{"compound": "•N≡Al3 dangling bond with an added F, near the interface of Al2O3 on Al0.25Ga0.75N(0001)", "system": "1.3 Å deep in Al0.25Ga0.75N, interface 2, N-face (000-1) Al0.25Ga0.75N/Al2O3", "method": "TASK", "remark": "one site in one model; shallow levels aren't counted; a lower structure may be missing; the passivant doesn't stay bonded at the defect; the defect moves or rebonds away from this site", "stable charge with the Fermi level at the VBM of Al0.25Ga0.75N [e]": 0.00, "stable charge with the Fermi level at the CBM of Al0.25Ga0.75N [e]": -2}
{"compound": "N_O near the SiO2/Al0.25Ga0.75N polar-face interfaces", "system": "interface 2, Al0.25Ga0.75N (000-1) (N face)/amorphous SiO2, d = 2.5 Å into the SiO2, site bonded to 2 Si atoms", "method": "r2SCAN meta-GGA", "remark": "one site in one model; shallow levels aren't counted; includes a wider rearrangement of the stack", "stable charge with the Fermi level at the VBM of Al0.25Ga0.75N [e]": 2, "stable charge with the Fermi level at the CBM of Al0.25Ga0.75N [e]": -1}